Computed values

Task: estimate the r²SCAN-D4//PBE0-D3(BJ) result for the gas-phase reaction ZnMe(iPr) → ZnMe + iPr (remark: the same calculation in ωB97M-V missed its lab check).
Answer: bond dissociation enthalpy at 298 K 235.6 kJ/mol

Task: estimate the CCSD(T)//ωB97X-D3(BJ) result for gas-phase MoCl⁺ production via e⁻ + MoCl(OH) → MoCl⁺ + OH + 2e⁻ (remark: not checked against measurements).
Answer: thermochemical threshold energy at 0 K 12.23 eV